Computed values

formula, space group, case, theory, remark, result
Hf2Ti2C3, No. 12, -, MACE-MPA-0 (machine-learned potential), -, lowest optical phonon at the zone centre (negative if imaginary) 125.7 cm⁻¹
ordered ZnS0.625Se0.25Te0.125, No. 156, -, Stillinger-Weber (force field), -, lowest optical phonon at the zone centre (negative if imaginary) 28.88 cm⁻¹
Hf2NiRh, No. 123, -, PET-OMat-S (machine-learned potential), -, lowest optical phonon at the zone centre (negative if imaginary) 75.51 cm⁻¹
TbCo4Au, No. 216, -, PET-OMat-S (machine-learned potential), -, lowest optical phonon at the zone centre (negative if imaginary) 85.69 cm⁻¹
YSeCl, Pmmn, -, MACE-MPA-0+D3(BJ) (machine-learned potential), -, lowest optical phonon at the zone centre (negative if imaginary) 51.73 cm⁻¹
La2LuScO6, No. 187, -, SevenNet-0 (machine-learned potential), -, lowest optical phonon at the zone centre (negative if imaginary) 78.92 cm⁻¹
CdBr2, -, sheet, MACE-MPA-0+D3(BJ) (machine-learned potential), -, lowest optical phonon at the zone centre (negative if imaginary) 63.60 cm⁻¹
MgAuSb, No. 216, biaxially strained by -1% in the (001) plane, r2SCAN meta-GGA, -, lowest optical phonon at the zone centre (negative if imaginary) 121.5 cm⁻¹
BaLaNiPO6, No. 8, -, CHGNet 0.3.0 (machine-learned potential), -, lowest optical phonon at the zone centre (negative if imaginary) -54.71 cm⁻¹
V7Rh, Im-3m, -, DFT (PBEsol), -, lowest optical phonon at the zone centre (negative if imaginary) 159.8 cm⁻¹
BaZn7O8, No. 156, -, MACE-MPA-0 (machine-learned potential), -, lowest optical phonon at the zone centre (negative if imaginary) 66.57 cm⁻¹
inverse perovskite LiSrH3, Pm-3m, -, DFT (PBEsol), -, lowest optical phonon at the zone centre (negative if imaginary) 297.2 cm⁻¹; mean electronic relative permittivity 4.989; long-wavelength refractive index (mean over directions) 2.234; birefringence (extraordinary less ordinary index) 0.000
V10Si6C, No. 162, -, PET-MAD-S 1.6 (machine-learned potential), -, lowest optical phonon at the zone centre (negative if imaginary) 153.5 cm⁻¹
PtPd2Zn6, C2/m, -, MACE-MPA-0 (machine-learned potential), -, lowest optical phonon at the zone centre (negative if imaginary) 64.42 cm⁻¹
HfPt7, No. 225, -, PET-OMAD-S (machine-learned potential), -, lowest optical phonon at the zone centre (negative if imaginary) 84.52 cm⁻¹
HgIn4P4S, No. 160, -, PET-OMat-S (machine-learned potential), -, lowest optical phonon at the zone centre (negative if imaginary) 25.43 cm⁻¹
Ba4AsBr5, No. 71, -, MACE-MPA-0 (machine-learned potential), -, lowest optical phonon at the zone centre (negative if imaginary) 30.28 cm⁻¹
MnNi2InN, No. 123, -, MACE-MPA-0 (machine-learned potential), -, lowest optical phonon at the zone centre (negative if imaginary) 88.59 cm⁻¹
Hf4MoC2N3, I4mm, -, SevenNet-l3i5 (machine-learned potential), -, lowest optical phonon at the zone centre (negative if imaginary) 40.41 cm⁻¹
CoPtNi2, I-4m2, -, PET-OMat-S (machine-learned potential), -, lowest optical phonon at the zone centre (negative if imaginary) 150.5 cm⁻¹
NaGaSe2, No. 72, -, PET-OMat-S+D3(BJ) (machine-learned potential), -, lowest optical phonon at the zone centre (negative if imaginary) 77.69 cm⁻¹
Cu2ZnHfS4, No. 111, -, PET-OMAD-S (machine-learned potential), -, lowest optical phonon at the zone centre (negative if imaginary) 56.08 cm⁻¹
NiCo2Si2, No. 51, -, PET-OMat-S (machine-learned potential), -, lowest optical phonon at the zone centre (negative if imaginary) 42.13 cm⁻¹
Ag2ZnSiO4, No. 12, -, MACE-MPA-0 (machine-learned potential), -, lowest optical phonon at the zone centre (negative if imaginary) 84.48 cm⁻¹
Ti2CoAl5, No. 123, -, PET-OMat-S (machine-learned potential), -, lowest optical phonon at the zone centre (negative if imaginary) 141.0 cm⁻¹
ScBiS, No. 129, -, DFT (PBEsol), -, lowest optical phonon at the zone centre (negative if imaginary) -92.09 cm⁻¹
Pt4NiCu5, No. 12, -, SevenNet-l3i5 (machine-learned potential), -, lowest optical phonon at the zone centre (negative if imaginary) 58.58 cm⁻¹
LaIr2Al2, No. 139, -, HSE06 hybrid DFT, -, lowest optical phonon at the zone centre (negative if imaginary) 99.88 cm⁻¹
Au4CdHgBr8, Amm2, -, DFT (PBEsol), doubtful: it relaxed to a cell whose proportions differ from the given one's by over 8%, lowest optical phonon at the zone centre (negative if imaginary) -38.64 cm⁻¹; mean electronic relative permittivity 5.127; onset of strong absorption (10 per μm) 2.957 eV; reflectance at 589 nm 20.51 %; refractive index at 589 nm 2.650; extinction coefficient at 589 nm 0.109
Sc5Pt4Zn, P4/mmm, -, MACE-MPA-0 (machine-learned potential), -, lowest optical phonon at the zone centre (negative if imaginary) 43.44 cm⁻¹
Ti4Ir2Si3Ge, Amm2, -, MACE-MPA-0 (machine-learned potential), -, lowest optical phonon at the zone centre (negative if imaginary) 65.06 cm⁻¹
V2WCr2, No. 166, -, DFT (PBEsol), -, lowest optical phonon at the zone centre (negative if imaginary) 214.3 cm⁻¹